Calculated properties

SnSi3Ge2C2 in Cm was studied in r2SCAN meta-GGA (remark: doubtful: the cell and its end members may not have kept one structure), where its energy relative to the composition-weighted average of SnSi₃Ge₄ and SnSi₃C₄ in their Cm forms equals 24.57 meV/atom.